Simulation summary

Compound  Space group  Case  Functional  Remark  Result
an O vacancy in a stack of monoclinic HfO2(010) between Mo(110) electrodes  -  9.1 Å from the electrode's outer plane at interface 2, in the monoclinic HfO2, at a site bonded to 4 Hf, 9.4×10¹³ per cm²  r2SCAN  one site in one model; not checked against measurements  defect formation energy for electrons exchanged with the electrode Fermi level, with respect to O$_2$ molecules 6.76 eV; O scavenging energy, site to electrode interstitial (negative if favorable) 5.99 eV; O transfer energy from this site to the nearer interface (negative = favourable) 1.84 eV
Ni(CH$_2$CHCH$_2$)$_2$/NiSi$_2$(111) (Si-terminated, Si precoverage 15.6 nm⁻²)  -  1.15 nm² cell  r²SCAN+rVV10//rev-vdW-DF2  the same calculation in rev-vdW-DF2 missed its lab check on clean surfaces  adsorption energy E$_{ads}$ (negative = bound) -2.05 eV; change in adsorption energy relative to the clean surface (positive = weaker binding) 1.13 eV
the gas-phase dissociative electron attachment e⁻ + Co(C2Me2)(CO)2(NO) → Co(C2Me2)(CO)(NO)⁻ + CO  -  C2Me2: 2-butyne  B2GP-PLYP-D3(BJ)//ωB97X-D3(BJ)  not checked against measurements; the double hybrid and the other functionals disagree  thermochemical threshold E$_{th}$(0 K) 1.01 eV
chd adsorbed on Mo(110) precovered with 5.3 I per nm²  -  1.12 nm² cell, chd: 1,3-cyclohexadiene  rev-vdW-DF2  the layer rearranges into a higher form than its reference, and a lower one may exist  shortest interfacial C–Mo bond, adsorbate C to surface Mo 2.26 Å; shortest interfacial H–Mo bond, adsorbate H to surface Mo 2.04 Å; longest C-C bond length in the adsorbate 1.53 Å; internal C-H bond length of the adsorbate 1.15 Å
amorphous 1:1:2 indium-gallium-zinc oxide  -  metal with a share of the trapped electrons at an O vacancy holding one H (charge -1; with two electrons trapped on metals)  LAK on r²SCAN geometries  such values missed their lab check; a learned potential made the glass; most sites may ionize in a larger cell; some sites include a lasting rearrangement of the glass; most sites are probably less stable than at charge +1  magnitude of the ⁶⁷Zn quadrupole coupling constant C_Q, averaged over 14 sites where the metal is Zn 23.5 MHz; unsigned ⁶⁷Zn QCC (C_Q), min. over 14 Zn sites 12.4 MHz; largest absolute ⁶⁷Zn NQCC (C_Q) of 14 sites with Zn in that position 43.3 MHz; ⁶⁷Zn C_Q magnitude std. dev. (1σ, 14 Zn sites) 9.1 MHz
α-alumina  R$\bar{3}$c  Mg-Y pair (Mg$_{\mathrm{Al}}$–Y$_{\mathrm{Al}}$), charge +2, spin 3/2, about C1 symmetry, nucleus: Y with 8 O at 2.07 to 3.00 Å, part of the defect, 3.05 Å from the atom with the most spin  PBEsol on HSE06 geometries  the isotropic part lacks core polarization  isotropic part of the ⁸⁹Y hyperfine tensor -5.53 MHz; ⁸⁹Y uniaxial hyperfine constant (A∥ − a$_{iso}$)/2 -1.62 MHz
gaseous SeOBr  -  name: bromooxoselenium  binary-encounter-Bethe (BEB) theory on G0W0 levels//ωB97X-D3(BJ)  not checked against measurements  electron ionization (EI) cross-section peak energy 70 eV
intermediate in the aqueous cleavage of the Si-O bond of Si(CH3)(OH)2-OH (a cluster model of a low-k organosilicate) by acid hydrolysis with H3O⁺  -  3 further explicit waters, etchant at 1 mol/L, associative path; at this point: adduct  B3LYP-D4/C-PCM  -  internuclear distance of the scissile Si–O bond to the leaving group 1.874 Å
layered hexagonal (held flat) Al0.67Sc0.33N with Zn on 8.33% of the cation sites and O on 8.33% of the anion sites  -  stress-free, one quasi-random Al28Sc16Zn4N44O4 cell  r²SCAN+rVV10  the same calculation in HSE06 missed its lab check  calculated band gap E$_g$ (counting any defect levels) 1.96 eV
atomic O on the Si-terminated hexagonal MoSi2(10-11) surface  -  1.4 O atoms/nm², most stable site  BEEF-vdW on rescaled rev-vdW-DF2 geometries  the same calculation in rev-vdW-DF2 missed its lab check on pure metals  E$_{ads}$(O) vs. H$_2$O(g) − H$_2$(g) (exothermic if < 0) -1.01 eV
α-AlF3(11-20)  -  ligand transfer F* + Hacac → acac* + HF, which hands acac to a top Al atom (originally bonded to 5 F), 1.39 nm² cell  r²SCAN+rVV10  not checked against measurements; the product has a lower form  energy of the separated products relative to the separated reactants -0.89 eV; reaction energy of the product desorption step 1.64 eV
Tl_i in amorphous Al$_2$O$_3$  -  Fermi level at mid-gap  PBEsol on r²SCAN geometries  not checked against measurements; a learned potential made the glass  preferred charge state 1 e
Ga$_2$O$_3$ with an amorphous structure  -  O atom (of those within 4 Å) whose 1s level changes most at an O vacancy holding one H (charge +1)  LAK ΔSCF on r²SCAN geometries  not checked against measurements; a learned potential made the glass; some sites include a lasting rearrangement of the glass  1σ of the O 1s CLS (N = 24 sites) 0.44 eV
I-doped ZnO (P63mc, 1.39% of O sites substituted, 5.9×10²⁰ cm⁻³)  -  periodic array of neutral dopants, at the undoped r2SCAN lattice, no spin-orbit coupling  r2SCAN  the same calculation in HSE06 missed its lab check  calculated change in the gap between the host-like VBM and CBM on doping 0.011 eV
reaction Rh(hfac)(CO)2* → Rh(CO)2* + hfac* on Rh(211) precovered with 5.6 CH3 per nm²  -  1.78 nm² cell, hfac: hexafluoroacetylacetonate  harmonic transition-state theory on r²SCAN+rVV10//rev-vdW-DF2  the same calculation in rev-vdW-DF2 missed its lab check on clean surfaces' barriers; a lower path may have been missed; only an estimate, as no saddle converged; the slab's lower magnetic state isn't used; may be too fast, as any rise to the separated fragments isn't counted; DFT didn't follow the whole path  base-10 logarithm of the forward reaction rate constant in s⁻¹ at 200 °C 5.3; base-10 logarithm of the forward reaction rate constant in s⁻¹ at 300 °C 6.5; base-10 logarithm of the forward reaction rate constant in s⁻¹ at 400 °C 7.3; log₁₀ of the reaction probability per gas-surface collision at 300 °C, without blocking by the layer 0.0
a-GaZnO (Ga:Zn = 1:2)  -  O atom (bonded to 2 Ga and 1 Zn at 1.89 to 2.07 Å), defect-free, quenched sample 7  r2SCAN  such values missed their lab check; a learned potential made the glass  ¹⁷O QCC (C_Q) 4.31 MHz; electric-field-gradient (EFG) asymmetry η 0.70
amorphous 1:3:2 indium-gallium-zinc oxide  -  O atom (bonded to 2 In, 1 Ga and 1 Zn; 3.12 Å from the defect) at interstitial H (charge -1; as H on metal; nearest metals Zn at 1.8 Å, In at 2.0 Å, Zn at 2.0 Å, Ga at 3.1 Å and Zn at 3.6 Å)  LAK on r²SCAN geometries  such values missed their lab check; a learned potential made the glass; usually not the lowest form at this charge; includes a lasting rearrangement of the glass  ¹⁷O QCC (C_Q) 2.42 MHz
near-interface Si dangling bond (three N neighbours) with an extra S, Si$_3$N$_4$ on polar-face GaN  -  1.0 Å into the amorphous Si3N4 from interface 2, the N face, (000-1), of GaN against Si3N4  r2SCAN  one site in one model; the site was built around H, so may be tight; a lower structure may be missing; the passivant also bonds to other atoms; its rebonding leaves an atom further out short of a bond; not checked against measurements  passivation reaction energy (negative if exothermic) exchanging atoms with orthorhombic S8 (Fermi level at mid-gap of GaN) 0.36 eV; passivation reaction energy (negative if exothermic) from H2S, releasing H2 (Fermi level at mid-gap of GaN) 0.64 eV
rock-salt lead selenide  -  Si at an interstitial site  r²SCAN+rVV10 with HSE06 band edges  a lower state may be missing; spin-orbit coupling matters here, and is left out; this method missed its lab check  (4+/2+) thermodynamic transition level above the valence band edge 0.42 eV; (4+/2+) thermodynamic transition level below the conduction band edge 0.30 eV
surface step Ir(CH$_2$CHCH$_2$)* → Ir* + CH$_2$CHCH$_2$* on the Si-terminated (011) facet of IrSi (axis convention b < a < c) at 15.3 Si/nm² precoverage  -  1.57 nm² cell  rev-vdW-DF2  this method missed its lab check on clean surfaces' barriers; the surface itself rearranges; an adsorbed state may be short-lived; the layer is metastable; no saddle was found on the path  E$_{max}$(proposed path) − E(adsorbed reactant) 0.60 eV; E$_{max}$(proposed path) − E(separately adsorbed products) 0.23 eV
amorphous In-Ga-Zn oxide (In:Ga:Zn = 4:2:3)  -  Zn atom (with a share of the trapped electrons; neighbours O at 1.93, 2.00 and 2.08 Å; nearest metal In at 2.52 Å; 1.8 Å from the defect) at an O vacancy with one H 2.7 Å away (charge -1; as H on metal; the missing O was bonded to 1 In, 1 Ga and 1 Zn; the metals nearest to the vacant site are Zn at 1.8 Å, In at 1.8 Å, In at 2.8 Å, In at 2.9 Å and Ga at 3.1 Å)  r²SCAN ΔSCF  not checked against measurements; a learned potential made the glass; metals trap two of the electrons, and in HSE06 such forms are almost never as stable as charge +1; without the cell's charged background, about 0.2 eV higher per unit of positive charge  Zn 2p XPS binding energy shift vs. the mean over Zn atoms in the defect-free film -0.13 eV
hydroxylated monoclinic HfO2(-111), with 2.3 terminal OH and 2.3 bridging OH per nm²  -  C atom (bonded to 3 H and N; one of 4 alike) of intact adsorbed SiH2(NMe2)2, coverage 0.76 per nm²  PBEsol ΔSCF on r²SCAN+rVV10 geometries  its lab check passed, but had no case like this; a bond of the surface opens  C 1s core-level binding energy (CLBE, from the surface's pre-adsorption vacuum level, aligned to one measured peak) 290.43 eV
aqueous equilibrium [Y(H$_2$PO$_4$)(H$_2$O)$_7$]²⁺ + H$_2$O ⇌ [Y(HPO$_4$)(H$_2$O)$_8$]⁺ + H⁺  -  ligand, in any protonation state: phosphate  LC-ωPBE-D3(BJ)/SMD//B3LYP-D4 with no outer waters and a literature proton hydration energy  the same calculation in ωB97M-V/SMD missed its lab check; the method's mean absolute error on like measurements is 4.1 log units  ionisation constant pKa at 25 °C 7.8
IrO2  P42/mnm  K migration by the vacancy mechanism, on Ir's site, paired with a vacancy of Ir  r2SCAN  not checked against measurements; a structure wasn't relaxed in its final electronic state; the host rearranges differently round the pair and the lone vacancy  E$_b$(solute–vacancy), with E$_b$ > 0 for attraction 0.79 eV